Simulation summary

We ran r2SCAN on a (1 1 1) slab of CaF2-type CoSi2 (9.2-Å-thick slab) and found that its electron work function is 5.4 eV. In the lab, CoSi2 (Fm-3m) shows a work function of 4.4 eV.

We ran PBEsol on CdZnIn4O8 (I-4m2) and found that its calculated maximum gap around the Fermi energy is 0.853 eV and its calculated HOMO-LUMO gap is 0.853 eV.